We ran DFT-PBEsol on Zn substituting for W in delta-WN (P-6m2) (1 in 18) and found that its N(E) within ~0.4 eV of E_F is 0.464 states/eV per atom.

We ran DFT-r2SCAN on P substituting for Se in AgIn5S4Se4 (P-42m) (1 in 8) (remark: doubtful: the k-mesh, or the interpolation on it, may be too coarse) and found that its total magnetization of the cell is 0.314 μB and its maximum atom-resolved spin moment is 0.088 μB.

We ran PBEsol+SOC on the (11-20) facet of hexagonal uranium disilicide (4.0 Å thick layer) and found that its N(E) within ~0.2 eV of E_F is 2.026 states/eV per atom.

We ran DFT-PBEsol on a substitutional Pb impurity at the Pt site in Al3NiPtRu (P4mm) (1 of 4 replaced) and found that its N(E) within ~0.4 eV of E_F is 0.377 states/eV per atom.